First-principles data

Compound & Symmetry & Method & Average DOS within approximately ±0.2 eV of the Fermi level [states/eV per atom] & Degree of spin polarisation around EF [%] & Maximum local spin moment [μ_B] \\
\hline
tetragonal TiCo4Ag3 & I4/mmm, #139 & SOGGA & 1.181 & -66.69 & 1.364 \\